Simulation summary

formula, symmetry, theory, formation energy by the RPA [eV per atom]
K2Sc6S9, #162, the RPA on formation and cohesion (on r2SCAN's orbitals), -2.06